First-principles data

Within DFT (PBEsol), a neutral Zr-on-Mo antisite in lithium zirconium molybdenum oxide Li2ZrMoO6 in R3 (40-atom cell) is found to have a computed largest spacing between adjacent energy levels near the Fermi level of 2.615 eV and a computed energy gap between occupied and unoccupied states of 0.000 eV.
the lanthanum yttrium oxide La5YO9 in P3m1 was studied in DFT (PBEsol), where its computed largest spacing between adjacent energy levels near the Fermi level equals 3.736 eV and its computed energy gap between occupied and unoccupied states equals 3.736 eV.
Pb substituting for Al (site 1 of 3) in ScAl3N4 in P3m1 (1 in 12) was studied in HSE03, where its computed largest spacing between adjacent energy levels near the Fermi level equals 1.995 eV and its computed energy gap between occupied and unoccupied states equals 0.000 eV.
Within rev-vdW-DF2, substitutional As on the Te site (next to 3 Ge and 3 Sb) in ScGe2SbTe5 in P3m1 (1 in 20) is found to have a computed largest spacing between adjacent energy levels near the Fermi level of 0.412 eV and a computed energy gap between occupied and unoccupied states of 0.000 eV.
Substitutional Ti on the Zr site in zirconium platinum germanide ZrPtGe in F-43m (1 in 8) was studied in DFT (PBE), where its computed largest spacing between adjacent energy levels near the Fermi level equals 1.256 eV and its computed energy gap between occupied and unoccupied states equals 1.256 eV.
SrMn2O4 in C2/c was studied in hybrid DFT (HSE06), where its computed largest spacing between adjacent energy levels near the Fermi level equals 3.836 eV, its computed energy gap between occupied and unoccupied states equals 3.836 eV and its highest spin magnetic moment among all atomic sites equals 3.226 μ_B.
Within HSE06+D3(BJ), substitutional C on the N site in Li4NH in C2/c (1 in 4) (remark: doubtful) is found to have a computed largest spacing between adjacent energy levels near the Fermi level of 1.056 eV.
Within DFT (PBEsol), neutral interstitial H in sodium sulfide NaS in P31m (36-atom cell) is found to have a computed largest spacing between adjacent energy levels near the Fermi level of 0.942 eV and a computed energy gap between occupied and unoccupied states of 0.000 eV.